Computed values

vdW-DF-cx run on ilmenite-type LiNbO3 (space group R-3) finished: softest optical mode frequency at q = 0 (negative if unstable) = 172.4 cm⁻¹
GGA-PBEsol run on AgSScTe (space group Pmm2, orthorhombic) finished: softest optical mode frequency at q = 0 (negative if unstable) = 65.58 cm⁻¹